{"formula": "substitutional nitrogen impurity (N_O) in an amorphous oxide of Ga and Zn in the atomic ratio 1:5", "case": "on the site of a host O formerly bound to Zn (1.85 Å), Zn (1.94 Å), Zn (2.02 Å) and Zn (2.44 Å)", "xc": "HSE06 (relaxed in HSE06)", "remark": "a learned potential made the glass; not checked against measurements, and a related check on crystals missed; the RPA puts such levels lower in energy; one site in one model; includes a lasting rearrangement of the glass", "E_CBM - E(+/-) [eV]": 0.82}
{"formula": "SiH3Cl adsorbed on Si-terminated Mo3Si(110) precovered with 17.0 O per nm²", "case": "1.35 nm² cell", "xc": "optB88-vdW//rev-vdW-DF2", "remark": "the same calculation in rev-vdW-DF2 missed its lab check on clean surfaces; the surface itself rearranges; the layer rearranges into a lower form than its reference; it may split as it lands; the search may have missed a lower arrangement of the layer; may include a further rebuilding of the surface; it binds differently on the clean surface", "shift in adsorption energy vs. the clean surface (positive if weaker) [eV]": 0.99}
{"formula": "bare anatase TiO2(101)", "case": "ordered monolayer of the carboxylic acid C13H23F3O2 (R-COOH → RCOO* + H*, R = 12,12,12-trifluorododecyl, H* on a surface anion)", "xc": "rev-vdW-DF2", "remark": "this kind of calculation missed its lab check; at one density or more, protons moved, so the layer isn't quite the equation's product", "energetically most favorable coverage on a per-molecule basis (out of 2.58, 3.45 and 3.88) [molecules/nm²]": 3.45}
{"formula": "gaseous ZrCl3(NSi2H6)", "case": "name: trichloro(disilylamido)zirconium", "xc": "G0W0@ωB97X-D3(BJ)//ωB97X-D3(BJ)", "remark": "not checked against measurements", "EB of occupied level 7 (numbered from the HOMO, degenerate levels grouped) [eV]": 13.2, "EB of occupied level 8 (numbered from the HOMO, degenerate levels grouped) [eV]": 14.1, "EB of occupied level 9 (numbered from the HOMO, degenerate levels grouped) [eV]": 14.2, "EB of occupied level 10 (numbered from the HOMO, degenerate levels grouped) [eV]": 14.6, "EB of occupied level 11 (numbered from the HOMO, degenerate levels grouped) [eV]": 17.7, "EB of occupied level 12 (numbered from the HOMO, degenerate levels grouped) [eV]": 19.2}
{"formula": "α-cristobalite SiO2(101) with a single-silanol density of 4.9 nm⁻²", "case": "reaction O-H* + W(NtBu)2(NMe2)2 → O-W(NtBu)(NHtBu)(NMe2)2* (addition across a double bond), 1.63 nm² supercell", "xc": "r²SCAN+rVV10", "energy of the slab's highest occupied state with respect to vacuum prior to reaction [eV]": -8.31, "vacuum-aligned lowest empty level of the slab before the surface reaction [eV]": -1.60, "product-state change in the outward cell dipole, referenced to the surface before the step [e Å]": 0.88}
{"formula": "monoclinic ZrO2", "sg": "P21/c", "case": "Cl–vacancy defect pair (ClO–VZr), charge -1, on the O site with 3 Zr at 2.05 to 2.16 Å, atom: Zr with 6 O at 1.94 to 2.26 Å and 1 Cl at 2.94 Å, 2.3 Å from the defect", "xc": "r2SCAN meta-GGA", "Zr Bader charge q (ground state) [e]": 2.60, "change in Zr Bader charge relative to the perfect crystal [e]": -0.06}
{"formula": "Ni3Si", "sg": "Pm-3m", "case": "Rh solute, chemical-potential range limited by precipitation of the pure elements or by vacancies forming spontaneously, without other compounds as competing phases", "xc": "optB86b-vdW on r²SCAN geometries", "remark": "not checked against measurements", "Q_int (equilibrium, Ni-rich, from the most stable site) [eV]": 4.35, "Q_int (equilibrium, Si-rich, from the most stable site) [eV]": 4.96}
{"formula": "HfZrO4", "sg": "Pc", "case": "C–C defect pair (CO–CO), polar orthorhombic phase, Hf and Zr in alternate (001) planes, charge -1, spin 1/2, on the O site with 2 Hf and 2 Zr at a mean 2.19 Å and the O site with 2 Hf and 2 Zr at a mean 2.19 Å, about C1 symmetry, nucleus: Hf with 6 O at 2.04 to 2.28 Å and 1 C at 2.48 Å, 3.55 Å from the atom with the most spin, mean of 2 alike", "xc": "PBEsol on HSE06 geometries", "remark": "hardly checked against measurements for such a metal; this charge is never the stable one; the orbital term is left out, and may be large; the isotropic part lacks core polarization", "isotropic hyperfine coupling constant of ¹⁷⁷Hf [MHz]": 71.9, "axial part (A∥ − A_iso)/2 of the ¹⁷⁷Hf hyperfine tensor [MHz]": 5.37}
{"formula": "pristine Mo(110)", "case": "band of the antisymmetric C-H stretch of CH3 bonded to N (2 modes per cell) at the reacting site after the step SiMe3(NMe2) → SiMe3* + NMe2*, cell area 1.1 nm²", "xc": "rev-vdW-DF2", "remark": "the product may have lower forms", "average length of the stretching bonds [Å]": 1.109}
{"formula": "Al", "sg": "Fm-3m", "case": "Si diffusing by the vacancy mechanism, substitutional on the Al site, paired with V_Al", "xc": "PBEsol on r²SCAN geometries", "remark": "not checked against measurements", "3D migration barrier [eV]": 0.59, "maximum saddle-point energy of the dopant-moving jumps, with the lowest dopant–vacancy pair as zero [eV]": 0.59, "Eb(solute–vacancy), with Eb > 0 for attraction [eV]": 0.06}
{"formula": "amorphous InGaZnO_x (In/Ga/Zn molar ratio 5/1/3)", "case": "O atom (bonded to 4 In and 1 Zn; 3.16 Å from the defect) at an O vacancy holding two H (charge +2; as one H on metal and a hydroxyl; the missing O was bonded to 2 In and 2 Zn; nearest metals In at 1.9 Å, Zn at 2.1 Å, Zn at 2.2 Å, In at 2.6 Å and Zn at 3.7 Å)", "xc": "r2SCAN meta-GGA", "remark": "such values missed their lab check; a learned potential made the glass", "C_Q(¹⁷O) [MHz]": -2.13, "ηQ": 0.59}
{"formula": "cubic In2O3", "case": "Sn–O defect pair (Sn_In–O_i), charge 0, spin 1/2, on the In site with 6 O at a mean 2.19 Å, about C1 symmetry, nucleus: O with 1 Sn at 2.08 Å, 2 In at 2.09 to 2.16 Å and 1 O at 2.14 Å, 2.14 Å from the atom with the most spin", "xc": "PBEsol on HSE06 geometries", "remark": "this charge is never the stable one", "isotropic ¹⁷O hyperfine constant A_iso [MHz]": -54.0, "axial component of the ¹⁷O hyperfine tensor, (A∥ − A_iso)/2 [MHz]": -58.8, "oxygen-17 quadrupole coupling constant (QCC) [MHz]": -3.74, "spin density integrated over the atom's Voronoi cell [electrons]": 0.370}
{"formula": "a shorted capacitor of polar (Pca21) Hf0.5Zr0.5O2 (001) between Ti-ended TiN(111) electrodes", "case": "8 cation planes thick, ordered alloy, rock-salt TiN strained to fit the film, single domain, polarization counted from cubic fluorite, with Si in place of all the outermost cations at its top interface, at the top electrode", "xc": "PBEsol on r²SCAN+rVV10 geometries", "remark": "the same calculation in r2SCAN+rVV10 missed its lab check; an interface reacted; includes any change in the interface's bonding", "n-type SBH difference between polarization states (away from minus toward the electrode) [eV]": 1.05}
{"formula": "AlN(0001) surface with three F atoms per four surface Al atoms", "case": "surface F atom (bonded to Al; 0.1 Å below the adsorbate-free surface's top heavy atom; F-Al 1.66 Å; one of 3 alike) beside intact adsorbed SiMe3Cl, surface coverage 1.00 nm⁻²", "xc": "r²SCAN on r²SCAN+rVV10 geometries", "remark": "the slab has an unscreened polarization field; at best metastable, as a reacted form is lower; a bond of the surface opens", "ground-state q_Bader(F) [e]": -0.85, "net Bader charge of the core-ionized fluorine atom, core-hole charge included [e]": -0.01, "range (max − min) of F 1s shifts over like atoms in the initial-state approximation [eV]": 0.14}
{"formula": "β-Si3N4(0001) with 6.0 NH2 and 6.0 NH per nm²", "case": "band of the scissor of NH2 bonded to Si (mixed with the scissor of NH2 bonded to Hf and Si; one mode per cell) at the reacting site after the step N-H* + N-HfCl3* → (N)2HfCl2* + HCl (earlier: HfCl4 binds at N-H and loses Cl as HCl), 1.5 nm² cell", "xc": "r²SCAN+rVV10", "remark": "not checked against measurements; the product may have lower forms", "out-of-plane IR intensity per cell [km/mol]": 2.7}
{"formula": "IrAl", "sg": "Pm-3m", "case": "Sb diffusing by the vacancy mechanism, substitutional on the Al site, paired with V_Al", "xc": "PBEsol on r²SCAN geometries", "remark": "not checked against measurements; an upper bound; activation energies built on it missed their lab check", "3D migration barrier [eV]": 2.14, "maximum saddle-point energy of the dopant-moving jumps, with the lowest dopant–vacancy pair as zero [eV]": 1.83}
{"formula": "hexagonal GaN", "case": "Ca–Mn defect pair (CaGa–MnGa), lowest-energy configuration for each charge state", "xc": "HSE06 hybrid DFT", "remark": "not checked against measurements", "formation energy change ΔE_form at the VBM for defect charge -1 and a -1.5% hydrostatic change in cell volume [meV]": 230, "formation energy change ΔE_form at the VBM for defect charge -1 and a +1.5% hydrostatic change in cell volume [meV]": -227, "formation energy at -2% (001) biaxial strain relative to the unstrained crystal, charge state -1, Fermi level at the valence band maximum [meV]": 490, "formation energy at +2% (001) biaxial strain relative to the unstrained crystal, charge state -1, Fermi level at the valence band maximum [meV]": -746, "change in defect formation energy at -1% strain under uniaxial stress along [100] for charge state -1, most favorable orientation, Fermi level at the VBM [meV]": 46, "change in defect formation energy at +1% strain under uniaxial stress along [100] for charge state -1, most favorable orientation, Fermi level at the VBM [meV]": -146}
{"formula": "Ge–Si bond oxidation in Ge(SiH3)(OH)2-SiH3 (SiGe cluster model) by aqueous H2O2", "case": "1 explicit waters beyond the reactants, c(etchant) = 1 mol/L, multistep oxidation", "xc": "ωB97M-V/SMD//B3LYP-D4", "remark": "this method missed its lab check; no saddle was found, so a constrained structure stands in for it", "second-step (Ge–Si bond scission) transition-state electronic energy relative to the reactants at infinite separation [kJ/mol]": 26.6}
{"formula": "second TS in the aqueous Zr-O bond-breaking reaction between HF and the Zr(OH)2F-OZr(OH)3 cluster model of ZrO2", "case": "3 further explicit waters, etchant at 1 mol/L, a path on which the metal first binds the new group; at this point: 2 H transfers", "xc": "B3LYP-D4/C-PCM", "Zr(central)–O(leaving) bond length [Å]": 2.023, "imaginary frequency magnitude [cm⁻¹]": 686}
{"formula": "reaction Ru(C6H6)(tmm)* → Ru(cyclo[CCHCHCHCHCH])(tmm)* + H* on Ru(0001) precovered with 7.5 NH per nm²", "case": "1.59 nm² cell, tmm: trimethylenemethane", "xc": "RPBE//rev-vdW-DF2", "remark": "the layer has a lower arrangement that the search missed; the barrier may be too high, as the path starts above the reactants' lowest state; any barrier to entering the layer is left out", "apparent activation energy relative to the gas-phase reactant [eV]": 1.71}
{"formula": "intermediate, Ge-Si cleavage in Ge(SiH3)(OH)2-SiH3 by H2O (aq), cluster model of SiGe", "case": "2 further explicit waters, in pure water, direct path with no adduct; at this point: with the bond broken and a new group on the center", "xc": "ωB97M-V/SMD//B3LYP-D4", "partial charge on the central Ge from IAO population analysis [e]": 1.33, "leaving Si atom charge (IAO) [e]": -0.28}
{"formula": "the aqueous cleavage of the Si-Si bond of SiF3-SiH3 (a cluster model of silicon) by F⁻ with NH4⁺", "case": "3 further explicit waters, etchant at 1 mol/L, its parts already together, associative path", "xc": "ωB97M-V/C-PCM//B3LYP-D4", "remark": "this method missed its lab check; no saddle was found, so a constrained structure stands in for it", "ΔG_TS1 relative to the sum of the isolated reactants (Si–F bond making, T = 25 °C) [kJ/mol]": 36.5}
{"formula": "reaction Zr(N(CH3)2)* → Zr(CH3NCH2)* + H* on Al-terminated D023-ZrAl3(110)", "xc": "rev-vdW-DF2", "remark": "this method missed its lab check; the barrier may be too low, as DFT didn't follow the whole path", "reaction barrier measured from the adsorbed reactant [eV]": 0.75}
{"formula": "antiparallel bilayer ZnBr2 (CdI2 structure) in AbC AcB stacking", "case": "stacking listed bottom to top, anions in uppercase", "xc": "rev-vdW-DF2", "remark": "not checked against measurements", "Δφ (electrostatic potential in vacuum, above minus below) [mV]": 6.3, "rigid-layer shear mode frequency [cm⁻¹]": 13.4, "ω_LBM (rigid layers) [cm⁻¹]": 28.1, "difference in mean electrostatic potential at the atomic sites (upper layer minus lower) [mV]": 6.6}
{"formula": "CH3CCH2N(CH3)CH3(ads) → N(CH3)2(ads) + CH3CCH2(ads) on NiAl(100) with Al termination", "xc": "rev-vdW-DF2", "remark": "not checked against measurements", "reaction energy for separately adsorbed reactants and products [eV]": -0.66}
{"formula": "amorphous In-Ga oxide (In:Ga = 2:1)", "case": "O atom (neighbours In at 2.02 Å (which has 4 O), In at 2.09 Å (5 O), In at 2.12 Å (4 O); 3.28 Å from the defect) at interstitial H (charge -1; as H on metal; nearest metals In at 1.8 Å, In at 2.0 Å, Ga at 2.7 Å, In at 3.5 Å and In at 3.6 Å)", "xc": "r²SCAN ΔSCF", "remark": "not checked against measurements; a learned potential made the glass; usually not the lowest form at this charge; includes a lasting rearrangement of the glass; without the cell's charged background, about 0.2 eV higher per unit of positive charge", "XPS chemical shift ΔEb of the O 1s level relative to its mean in the defect-free film [eV]": 0.52}
{"formula": "gaseous V(vinyl)4", "case": "name: tetravinylvanadium", "xc": "PBE0-D3(BJ)//ωB97X-D3(BJ)", "remark": "not checked against measurements", "VIE [eV]": 7.26, "adiabatic ionization potential with rearrangement of the cation [eV]": 4.61, "vertical electron affinity (VEA) [eV]": 1.66, "adiabatic electron affinity (AEA) [eV]": 2.07, "vertical detachment energy (VDE) of the anion [eV]": 2.37}
{"formula": "amorphous InGaZnO_x (In/Ga/Zn molar ratio 4/1/1)", "case": "O atom (neighbours Ga at 1.83 Å (which has 4 O), Zn at 1.95 Å (4 O), In at 2.08 Å (6 O); 1.52 Å from the defect) at an O vacancy (charge +2; the missing O was bonded to 2 In and 1 Ga; nearest metals Ga at 2.2 Å, In at 2.3 Å, In at 2.4 Å, Zn at 3.0 Å and In at 3.0 Å), 1 eV broadening, energies calibrated against the measured ZnO peak", "xc": "LAK with a full core hole on r²SCAN geometries", "remark": "such values missed their lab check; a learned potential made the glass; includes a lasting rearrangement of the glass", "O K-edge absorption onset at a cross section of 0.25 Mb [eV]": 532.11, "centre of gravity of the oxygen K-edge X-ray absorption spectrum over 528–548 eV [eV]": 538.69, "oxygen K-edge absorption peak energy (1st of 4 peaks) [eV]": 534.2, "O K-edge XAS peak position (peak 2 of 4) [eV]": 536.2, "O K-edge photoabsorption peak location (no. 3 of 4) [eV]": 541.4, "energy position of peak 4 of 4 in the O K-edge X-ray absorption near-edge structure [eV]": 546.6}
{"formula": "amorphous InGaZnO_x (In/Ga/Zn molar ratio 3/2/1)", "case": "Ga atom (with a share of the trapped electrons; neighbours O at 1.94, 2.00, 2.05 and 2.10 Å; nearest metal In at 2.64 Å; 1.66 Å from the defect) at an O vacancy with one H 2.9 Å away (charge -1; as H on metal; the missing O was bonded to 1 In, 1 Ga and 2 Zn; the metals nearest to the vacant site are Ga at 1.7 Å, In at 1.9 Å, Zn at 2.2 Å, Zn at 2.3 Å and In at 3.6 Å)", "xc": "LAK on r²SCAN geometries", "remark": "such values missed their lab check; a learned potential made the glass; it may ionize in a larger cell; metals trap two of the electrons, and in HSE06 such forms are almost never as stable as charge +1", "C_Q(⁷¹Ga) [MHz]": -12.1, "ηQ": 0.27}
{"formula": "SiICH3 on a C54 TiSi2(131) surface terminated by both Si and Ti atoms (indexed with a < b < c)", "xc": "optB88-vdW//rev-vdW-DF2", "remark": "the same calculation in rev-vdW-DF2 missed its lab check", "ΔEf [CH4(g)/SiH4(g)/HI(g)/H2(g) reference] [eV]": -1.96}
{"formula": "C-type Y2O3", "case": "Hf–O defect pair (Hf_Y–O_i), charge +1, C1 symmetry, local vibrational mode: the only one, mainly a stretch of O-O", "xc": "r2SCAN meta-GGA", "remark": "its lab check passed, but had no case like this", "harmonic ¹⁶O → ¹⁸O isotope shift for the defect O atom [cm⁻¹]": -24.0, "isotopic shift in harmonic frequency on substituting ¹⁸O for ¹⁶O at a site 1.48 Å from the defect's O [cm⁻¹]": -26.7}
{"formula": "alpha-Al2O3", "sg": "R-3c", "case": "N on the O site (NO), net spin moment: 1 μB for charge +2, 0 μB for charge +1", "xc": "HSE06 hybrid DFT", "remark": "the spin is unsure; such barriers missed their lab check, and real ones can be far lower", "height of the crossing point above the initial-state minimum in the configuration coordinate diagram, hole capture at q = +1 [eV]": 0.05, "Marcus activation energy for hole capture by the defect in charge state +1 [eV]": 0.05}